Simulation summary

| compound | space group | system | theory | remark | result |
|---|---|---|---|---|---|
| ScAg₂Zn(110) surface | P4mm, #99 | 11.7 Å slab | HSE06 hybrid DFT | - | density of states within about 0.2 eV of the Fermi level 0.432 states/eV per atom |
| La₂Sc₂Ge₂N | I4/mmm, #139 | - | r2SCAN meta-GGA | - | density of states within about 0.2 eV of the Fermi level 0.823 states/eV per atom |
| ZrMoS₂Te₂ | Cm, #8 | freestanding sheet, layer count 2 | rVV10 | - | density of states within about 0.2 eV of the Fermi level 0.816 states/eV per atom |
| Hf₂TaNi(110) surface | P4/mmm, #123 | 11.0 Å slab | DFT-LDA | - | density of states within about 0.2 eV of the Fermi level 1.006 states/eV per atom |
| HfMn₄P₂(001) surface | P4₂/mnm, #136 | 9.0 Å slab | DFT-LDA | - | density of states within about 0.2 eV of the Fermi level 0.832 states/eV per atom |
| PbFe₂SnO₆(110) surface | Pmn2₁, #31 | 8.9 Å slab | r2SCAN meta-GGA | not the ground state | density of states within about 0.2 eV of the Fermi level 0.358 states/eV per atom; spin polarisation near the Fermi level -6.99 %; largest spin moment on one atom 3.852 μB |
| Ti₄GaS₈(001) surface | F4̄3m, #216 | 14.8 Å slab | MS-B86bl | - | density of states within about 0.2 eV of the Fermi level 0.619 states/eV per atom |
| MgCdSSe(110) surface | P4/mmm, #123 | 16.3 Å slab | vdW-DF3-opt1 | - | density of states within about 0.2 eV of the Fermi level 0.102 states/eV per atom |